Compound & System & Method & Surface energy σ [J m-2] \\
\hline
CuAu-type MgIn & (101) surface plane, outermost layer MgIn, subsurface MgIn & r2SCAN meta-GGA & 0.52 \\